Calculated properties

Task: estimate the ωB97M-V//ωB97X-D3(BJ) result for gaseous CuH(dmap) (name: (1-dimethylamino-2-propoxo)hydridocopper).
Answer: Cu 3d share of the extra electron's orbital in the relaxed anion 57 %, Cu 4s share of the extra electron's orbital in the relaxed anion 22 %, H 1s share of the extra electron's orbital in the relaxed anion 6 %, O 2p share of the extra electron's orbital in the relaxed anion 6 %, N 2p share of the extra electron's orbital in the relaxed anion 5 % and root-mean-square radius of the extra electron's orbital in the relaxed anion 1.5 Å

Q: What does r2SCAN+rVV10 give for Hf_Mo+V_Se defect complex in free-standing 2H-MoSe2 single layer (remark: a lower bound, as the guest's own compounds aren't counted; not checked against measurements)?
A: The formation energy when neutral (Mo-rich, with Hf from hcp Hf) is 1.02 eV and the formation energy when neutral (Se-rich, with Hf from hcp Hf) is 0.00 eV.

Task: estimate the r2SCAN with HSE06 band edges result for the B_O defect in ZnO (in the growth that favours it most, with chemical potentials relative to the elements of -1.73 eV for B and -3.28 eV for O) (remark: not checked against measurements).
Answer: formation energy with Fermi level at valence band top (charge +3) -2.44 eV

Task: estimate the DFT-r2SCAN result for an O atom (bonded to 3 In and 1 Zn; 3.24 Å from the defect) at an O vacancy holding one H (charge -1; as H on metal; the missing O was bonded to 4 In; nearest metals In at 2.2 Å, In at 2.4 Å, In at 2.5 Å, In at 2.6 Å and In at 2.6 Å) in amorphous In-Ga-Zn-O (In:Ga:Zn = 10:1:1) (remark: not checked against measurements; a learned potential made the glass; it may ionize in a larger cell; metals trap two of the electrons, and in HSE06 such forms are almost never as stable as charge +1; without the cell's charged background, about 0.2 eV higher per unit of positive charge; with the core hole its sign may differ).
Answer: initial-state O 1s binding-energy shift (relative to its element's mean in the defect-free film) 0.63 eV and initial-state O 1s binding-energy shift (relative to the same atom without the defect) 0.10 eV

Q: What does one-shot HSE06 on r2SCAN+rVV10 orbitals and geometries give for C2/m β-Ga2O3 as a free-standing (001) film of 6 cation layers (indexed on a 12.2 × 3.0 × 5.8 Å cell, bare) (remark: not checked against measurements; the k-mesh can miss a band edge)?
A: The ionisation energy (mean of both faces) is 9.26 eV, the electron affinity (mean of both faces) is 6.17 eV and the calculated band gap (counting any surface states) is 3.08 eV.

Task: estimate the r2SCAN+rVV10 result for a wurtzite GaN(0001) film sandwiched between two Au(111) electrodes under short-circuit boundary conditions (8 cation planes thick, fcc Au strained to fit the film, abrupt single-domain model, at the interface that the polarization points away from) (remark: not checked against measurements).
Answer: areal density of contacts from the film's N to the electrode's Au 11.4 per nm², shortest length of contacts from the film's N to the electrode's Au 2.17 Å, mean length of contacts from the film's N to the electrode's Au 2.27 Å, areal density of contacts from the film's Ga to the electrode's Au 11.4 per nm², shortest length of contacts from the film's Ga to the electrode's Au 2.96 Å and mean length of contacts from the film's Ga to the electrode's Au 2.98 Å

Task: estimate the HSE06 on r2SCAN+rVV10 geometries result for layered hexagonal (held flat) GaN with Zn on 12.5% of the cation sites and Mo on 4.17% of the cation sites (stress-free, one quasi-random Ga40Zn6Mo2N48 cell) (remark: this method missed its lab check).
Answer: calculated band gap (counting any defect levels) 1.71 eV

Task: estimate the RPBE//rev-vdW-DF2 result for dissociation of adsorbed Mo(C6H6) into Mo* and C6H6* on Mo(110) (remark: this method puts whole depositions too far uphill).
Answer: reaction energy (each species adsorbed separately) -0.11 eV

Task: estimate the ωB97X-D3(BJ) (ωB97X-V for some structures) result for the gas-phase ligand exchange MoI4 + Si2H6 → MoHI3 + SiH3SiH2I.
Answer: activation entropy at 298 K and 1 bar (from separated reactants, triplet path) -158.8 J/(mol K) and zero-point contribution to the activation enthalpy (from separated reactants, triplet path) 5.2 kJ/mol

Q: What does r2SCAN+rVV10 give for initially bare Ge(100), with buckled dimers (p(2×2)), after adsorbing 15.6 F per nm² (1.28 nm² cell) (remark: a rebuilt layer, which a real surface needn't reach; this method missed its lab check on level shifts)?
A: The highest occupied level of the slab (relative to vacuum) is -7.71 eV and the lowest unoccupied level of the slab (relative to vacuum) is -6.24 eV.

Q: What does HSE06+rVV10 on r2SCAN+rVV10 geometries give for single Cr atom on free-standing ML 1T-SnS2 with a top-bottom S vacancy pair at the shortest possible separation (remark: not checked against measurements)?
A: The barrier to pass through the sheet from where it lands is 1.45 eV and the barrier to pass through the sheet from its deepest site is 2.79 eV.

Task: estimate the r2SCAN ΔSCF on r2SCAN+rVV10 geometries result for a surface O atom (bonded to H and In; accepting an H bond from O; 0.1 Å above the adsorbate-free surface's top heavy atom) beside intact adsorbed pyridine on amorphous InGaZnO4 with 6.9 OH groups/nm² (coverage 0.86 per nm²) (remark: its lab check passed, but had no case like this; one small patch, and a learned potential made the glass; the surface is metastable, as it has a lower form; a bond of the surface opens).
Answer: core-level O 1s binding energy (from the vacuum level of the adsorbate-free surface, calibrated to one measured line) 535.90 eV, core-level O 1s binding-energy shift (relative to the substrate's own line) 1.36 eV, initial-state part of the O 1s shift (relative to the substrate's own line) 0.04 eV and final-state (screening) part of the O 1s shift (relative to the substrate's own line) 1.32 eV